{"compound": "rhombohedral GaY₈P₃Se₄", "space_group": "#166", "system": "neutral Se antisite on the P site, 32-atom supercell", "method": "DFT (r2SCAN)", "mean radial shift ⟨Δr⟩ of the defect's first neighbours (negative if inward) [Å]": 0.077, "displacement d_max of the most displaced host atom [Å]": 0.088}
{"compound": "tetragonal GaAu₂CaGe", "space_group": "#129", "system": "neutral Au antisite on the Ge site, 30-atom supercell", "method": "DFT (r2SCAN)", "mean radial shift ⟨Δr⟩ of the defect's first neighbours (negative if inward) [Å]": 0.148, "displacement d_max of the most displaced host atom [Å]": 0.267}